DFT results

a free-standing (110) film of 8 cation layers cut from polar orthorhombic (Pca21) ZrO2 (polar axis c, at +1.5% biaxial strain, bare) was studied in one-shot HSE06 on r2SCAN+rVV10 orbitals and geometries (remark: not checked against measurements; the k-mesh can miss a band edge), where its ionisation energy I (mean of top and bottom faces) equals 6.71 eV, its mean electron affinity of the two faces equals 1.46 eV and its computed electronic band gap (counting any surface states) equals 5.26 eV.
a free-standing (111) film of 6 cation layers cut from polar orthorhombic (Pca21) HfO2 (polar axis c, 1×2 cell, with 2 × (OH⁻ added on the positive face and H⁺ added on the negative face) per 90 Å² cell) was studied in r2SCAN+rVV10 (remark: the same calculation in HSE06 missed its lab check; sensitive to the arrangement of H; the k-mesh can miss a band edge), where its ionization energy from the bulk VBM at the positive polar surface equals 6.86 eV and its ionisation energy from the bulk band edge (polarisation's negative face) equals 6.49 eV.
a free-standing Hf0.5Zr0.5O2 slab (parent phase: monoclinic P21/c, orientation: (110), cation layers: 8) (Hf and Zr ordered on alternate planes, bare slab with its in-plane cell relaxed, areas taken before relaxation) was studied in one-shot HSE06 on r2SCAN+rVV10 orbitals and geometries (remark: this method missed its lab check; the k-mesh can miss a band edge), where its ionisation potential from the bulk valence band maximum averaged over the two faces equals 6.93 eV.